1. Mo(110) + (2×1)-O(3-fold hollow) at θ = 1/2, MoCl5 adsorbed on a full inhibitor layer of butanethiol (bound by BuSH → C4H9S* + ½ H2; 5.0 per nm²), less one molecule per cell,, A = 1.82 nm² per cell: transition-state theory on r²SCAN+rVV10 (remark: not checked against measurements; each molecule is taken to wait as the bound ion; the adsorbed precursor is ionized, so this holds only at about one per cell; the reference layer relaxed to a lower form; with estimated vibrations) molecular desorption activation energy from the local Arrhenius slope at 400 °C 1.53 eV, log10 of the desorption prefactor of the molecularly adsorbed species in s⁻¹ at 400 °C 16.8, lg(k_des/s⁻¹), molecular desorption, T = 250 °C 2.1, lg(k_des/s⁻¹), molecular desorption, T = 400 °C 5.4, lg(k_des/s⁻¹), molecular desorption, T = 550 °C 7.4
2. fluorine-functionalized amorphous Al2O3 at a coverage of 7.2 F/nm², HfCl4 adsorbed on a full inhibitor layer of (dimethylamino)trimethylsilane (bound by SiMe3(NMe2) → SiMe3(NMe2)*; 0.9 per nm²), A = 1.11 nm² per cell: transition-state theory on optB88-vdW//r²SCAN+rVV10 (remark: not checked against measurements; one patch of a glass that a learned potential made; the slab has a lower form; with estimated vibrations) molecular desorption activation energy from the local Arrhenius slope at 250 °C 1.35 eV, lg(k_des/s⁻¹), molecular desorption, T = 150 °C 1.5, lg(k_des/s⁻¹), molecular desorption, T = 250 °C 4.6, lg(k_des/s⁻¹), molecular desorption, T = 350 °C 6.7
3. a-MoO3 surface (4.1 OH nm⁻²) representing the native oxide of molybdenum, dicarbonyl(methylcyclopentadienyl)(nitrosyl)molybdenum adsorbed, A = 1.46 nm² per cell: transition-state theory on r²SCAN+rVV10 (remark: not checked against measurements; one patch of a glass that a learned potential made) molecular desorption activation energy from the local Arrhenius slope at 250 °C 1.01 eV, log10 of the desorption prefactor of the molecularly adsorbed species in s⁻¹ at 250 °C 18.4, lg(k_des/s⁻¹), molecular desorption, T = 150 °C 6.3, lg(k_des/s⁻¹), molecular desorption, T = 250 °C 8.6, lg(k_des/s⁻¹), molecular desorption, T = 350 °C 10.2, lg(k_des/s⁻¹), molecular desorption, T = 450 °C 11.3
4. amorphous Si3N4 with surface densities of 4.3 NH2 and 4.3 NH per nm², bis(1-dimethylamino-2-propoxo)nickel adsorbed, A = 2.33 nm² per cell: transition-state theory on rev-vdW-DF2//r²SCAN+rVV10 (remark: not checked against measurements; a lower, reacted state exists; one patch of a glass that a learned potential made; the slab has a lower form) molecular desorption activation energy from the local Arrhenius slope at 250 °C 0.94 eV, lg(k_des/s⁻¹), molecular desorption, T = 150 °C 7.5, lg(k_des/s⁻¹), molecular desorption, T = 250 °C 9.7, lg(k_des/s⁻¹), molecular desorption, T = 350 °C 11.1, lg(k_des/s⁻¹), molecular desorption, T = 450 °C 12.1
5. clean (100) surface of TiN, RuO4 adsorbed on a full inhibitor layer of octylphosphonic acid (bound by OctPO3H2 → PC8H18O3* + ½ H2; 5.0 per nm²), A = 1.78 nm² per cell: transition-state theory on rev-vdW-DF2//r²SCAN+rVV10 (remark: not checked against measurements; its electronic state is in doubt; with estimated vibrations) molecular desorption activation energy from the local Arrhenius slope at 250 °C 3.80 eV, lg(k_des/s⁻¹), molecular desorption, T = 150 °C -27.5, lg(k_des/s⁻¹), molecular desorption, T = 250 °C -18.8, lg(k_des/s⁻¹), molecular desorption, T = 350 °C -12.9
6. amorphous HfO2 (6.7 OH per nm²) that has undergone O-H* + MoO2Br2 → O-MoO2Br* + HBr, H2 adsorbed, A = 1.19 nm² per cell: transition-state theory on ωB97M-V//r²SCAN+rVV10 (remark: not checked against measurements; one patch of a glass that a learned potential made) molecular desorption activation energy from the local Arrhenius slope at 250 °C 0.06 eV, lg(k_des/s⁻¹), molecular desorption, T = 150 °C 12.3, lg(k_des/s⁻¹), molecular desorption, T = 250 °C 12.4, lg(k_des/s⁻¹), molecular desorption, T = 350 °C 12.5, lg(k_des/s⁻¹), molecular desorption, T = 450 °C 12.6
7. bare Co(0001) surface, MoCl5 adsorbed on a full inhibitor layer of butanethiol (bound by BuSH → C4H9S* + ½ H2; 6.1 per nm²), A = 1.47 nm² per cell: transition-state theory on optB88-vdW//r²SCAN+rVV10 (remark: not checked against measurements; the adsorbed precursor is ionized, so this holds only at about one per cell; with estimated vibrations) molecular desorption activation energy from the local Arrhenius slope at 400 °C 1.05 eV, lg(k_des/s⁻¹), molecular desorption, T = 250 °C 6.7, lg(k_des/s⁻¹), molecular desorption, T = 400 °C 9.0, lg(k_des/s⁻¹), molecular desorption, T = 550 °C 10.4
8. W(110) + (2×1)-O(3-fold hollow) at θ = 1/2, tetrakis(dimethylamido)hafnium adsorbed on a full inhibitor layer of aniline (bound by aniline → C6H6N* + ½ H2; 3.5 per nm²), less one molecule per cell,, A = 1.70 nm² per cell: transition-state theory on rev-vdW-DF2//r²SCAN+rVV10 (remark: not checked against measurements; with estimated vibrations) molecular desorption activation energy from the local Arrhenius slope at 250 °C 0.78 eV, lg(k_des/s⁻¹), molecular desorption, T = 150 °C 9.7, lg(k_des/s⁻¹), molecular desorption, T = 250 °C 11.5, lg(k_des/s⁻¹), molecular desorption, T = 350 °C 12.7
9. amorphous WO3 with 4.1 OH per nm² (a model of tungsten's native oxide), carrying the product of O-H* + Mo(cht)(CO)3 → O-Mo(CO)3(cht·H)*, H2 adsorbed, A = 1.46 nm² per cell: transition-state theory on optB88-vdW//r²SCAN+rVV10 (remark: not checked against measurements; one patch of a glass that a learned potential made; the precursor's own reaction is doubtful) molecular desorption activation energy from the local Arrhenius slope at 250 °C 0.05 eV, lg(k_des/s⁻¹), molecular desorption, T = 150 °C 11.8, lg(k_des/s⁻¹), molecular desorption, T = 250 °C 11.9, lg(k_des/s⁻¹), molecular desorption, T = 350 °C 12.0, lg(k_des/s⁻¹), molecular desorption, T = 450 °C 12.0
10. methylated amorphous SiO2 (a model of SiOCH), with 2.8 Si-CH3 and 1.4 OH per nm², hydridodimethylaluminium adsorbed on a full inhibitor layer of (dimethylamino)trimethylsilane (bound by SiMe3(NMe2) + H* → SiC3H9* + C2H7N; 0.7 per nm²), 1.45 nm² cell: transition-state theory on optB88-vdW//r²SCAN+rVV10 (remark: not checked against measurements; one patch of a glass that a learned potential made; the slab may have a lower form; with estimated vibrations) molecular desorption activation energy from the local Arrhenius slope at 250 °C 0.87 eV, lg(k_des/s⁻¹), molecular desorption, T = 150 °C 8.7, lg(k_des/s⁻¹), molecular desorption, T = 250 °C 10.6, lg(k_des/s⁻¹), molecular desorption, T = 350 °C 12.0
11. clean NiSi(010) (Pnma setting, b the shortest axis), tricarbonyl(2,3-dimethylbutadiene)ruthenium adsorbed, A = 1.13 nm² per cell: transition-state theory on optB88-vdW//r²SCAN+rVV10 (remark: not checked against measurements; a lower, reacted state exists; includes a rearrangement of the surface; the slab has a lower form) molecular desorption activation energy from the local Arrhenius slope at 250 °C 1.80 eV, lg(k_des/s⁻¹), molecular desorption, T = 150 °C 0.3, lg(k_des/s⁻¹), molecular desorption, T = 250 °C 4.4, lg(k_des/s⁻¹), molecular desorption, T = 350 °C 7.1, lg(k_des/s⁻¹), molecular desorption, T = 450 °C 9.1
12. bare Cu(111) surface, TiI4 adsorbed on a full inhibitor layer of butanethiol (bound by BuSH → C4H9S* + ½ H2; 6.1 per nm²), less one molecule per cell,, A = 1.48 nm² per cell: transition-state theory on optB88-vdW//r²SCAN+rVV10 (remark: not checked against measurements; with estimated vibrations) molecular desorption activation energy from the local Arrhenius slope at 400 °C 0.90 eV, lg(k_des/s⁻¹), molecular desorption, T = 250 °C 8.6, lg(k_des/s⁻¹), molecular desorption, T = 400 °C 10.6, lg(k_des/s⁻¹), molecular desorption, T = 550 °C 11.8
13. Ru(0001)-(2×2)-O (0.25 ML, hcp sites), MoCl5 adsorbed, A = 1.01 nm² per cell: transition-state theory on rev-vdW-DF2//r²SCAN+rVV10 (remark: not checked against measurements) molecular desorption activation energy from the local Arrhenius slope at 250 °C 3.47 eV, lg(k_des/s⁻¹), molecular desorption, T = 150 °C -22.9, lg(k_des/s⁻¹), molecular desorption, T = 250 °C -14.9, lg(k_des/s⁻¹), molecular desorption, T = 350 °C -9.6, lg(k_des/s⁻¹), molecular desorption, T = 450 °C -5.8
14. native copper oxide modeled as Cu2O(100) with 5.6 bridging OH nm⁻², bis(ethylcyclopentadienyl)ruthenium adsorbed on a full inhibitor layer of 3-hexyne (bound by hexyne + H* → C6H11*; 2.8 per nm²), less one molecule per cell,, A = 1.43 nm² per cell: transition-state theory on optB88-vdW//r²SCAN+rVV10 (remark: not checked against measurements; with estimated vibrations) molecular desorption activation energy from the local Arrhenius slope at 250 °C 1.20 eV, lg(k_des/s⁻¹), molecular desorption, T = 150 °C 3.9, lg(k_des/s⁻¹), molecular desorption, T = 250 °C 6.6, lg(k_des/s⁻¹), molecular desorption, T = 350 °C 8.5
15. bare Ta(110) surface, (dimethylamino)trimethylsilane adsorbed, A = 1.23 nm² per cell: transition-state theory on rev-vdW-DF2//r²SCAN+rVV10 (remark: this method missed its lab check on desorption) molecular desorption activation energy from the local Arrhenius slope at 250 °C 0.88 eV, lg(k_des/s⁻¹), molecular desorption, T = 150 °C 7.9, lg(k_des/s⁻¹), molecular desorption, T = 250 °C 9.9, lg(k_des/s⁻¹), molecular desorption, T = 350 °C 11.3, lg(k_des/s⁻¹), molecular desorption, T = 450 °C 12.2
16. clean C54-TiSi2(001), dimethylbis(methylcyclopentadienyl)hafnium adsorbed, A = 1.57 nm² per cell: transition-state theory on rev-vdW-DF2//r²SCAN+rVV10 (remark: not checked against measurements; includes a rearrangement of the surface; the slab has a lower form) molecular desorption activation energy from the local Arrhenius slope at 250 °C 1.44 eV, lg(k_des/s⁻¹), molecular desorption, T = 150 °C 1.1, lg(k_des/s⁻¹), molecular desorption, T = 250 °C 4.4, lg(k_des/s⁻¹), molecular desorption, T = 350 °C 6.6, lg(k_des/s⁻¹), molecular desorption, T = 450 °C 8.2
17. bare Rh(111) surface, MoO2Cl2 adsorbed on a full inhibitor layer of (dimethylamino)trimethylsilane (bound by SiMe3(NMe2) → SiC5H14N* + ½ H2; 2.0 per nm²), less one molecule per cell,, A = 0.99 nm² per cell: transition-state theory on optB88-vdW//r²SCAN+rVV10 (remark: not checked against measurements; its electronic state is in doubt; r2SCAN+rVV10's magnetism here may be an artefact; with estimated vibrations) molecular desorption activation energy from the local Arrhenius slope at 400 °C 2.22 eV, lg(k_des/s⁻¹), molecular desorption, T = 250 °C -4.4, lg(k_des/s⁻¹), molecular desorption, T = 400 °C 0.4, lg(k_des/s⁻¹), molecular desorption, T = 550 °C 3.4